Ti4CrMn5 (P4/mmm, #123) by r²SCAN -> volume-normalized absorption cross section of a small nanosphere in water (400–700 nm) 13 μm²/μm³, volume-normalized absorption cross section of a small nanosphere in water (700–1350 nm) 6.4 μm²/μm³
Ca2MnNbO6 (P21/c, #14) by HSE -> calculated E_gap 1.7 eV
Rb2CdUTe4 (P2/m, #10) by HSE -> calculated E_gap 1.4 eV
CsMgGaF6 (Imma, #74) by r²SCAN -> E_form -3.3 eV atom⁻¹